DFT results

## Ca3In2O6 (I4/mmm), at 3 GPa
HSE results
calculated VBM–CBM gap: 2.41 eV

## MnPd (P4/mmm), at 3 GPa
GGA-PBEsol results
remark: not the ground state
calculated VBM–CBM gap: 0.00 eV

## CdKRbO₂ (I4mm), biaxial ε_∥ = -1.5%, (001) plane
mBEEF results
calculated VBM–CBM gap: 2.15 eV

## C₁₀H₆O₂ (P-1)
EV93 results
calculated VBM–CBM gap: 3.03 eV

## Ni₂SrSiGe (I4mm)
GGA-PBEsol results
calculated VBM–CBM gap: 0.00 eV

## CaF2-type nickel disilicide, biaxial ε_∥ = +0.75%, (001) plane
WC results
calculated VBM–CBM gap: 0.00 eV

## ZnLu₂Ge₂ (Immm), at the lattice parameters of Lu₂ZnSi₂
GGA-PBEsol results
calculated VBM–CBM gap: 0.00 eV

## PbSe2 (Pbcn)
HSE results
calculated VBM–CBM gap: 0.64 eV